DFT results

r2SCAN+rVV10 gives PbBaI4 [#12] an energy of formation of -1.4 eV/atom.